First-principles data

compound & space group & functional & result \\
\hline
tetragonal CsZr2F9 & I-42m & r2SCAN+rVV10 & density 3.84 g/cm3; crystal binding energy relative to isolated atoms 5.65 eV/atom \\
monoclinic NiB8 & C2/m & r2SCAN & density 3.53 g/cm3; formation energy ΔEcp relative to the most competing phases 81 meV atom⁻¹; crystal binding energy relative to isolated atoms 5.99 eV/atom; DOS at the Fermi level 0.14 per eV per atom \\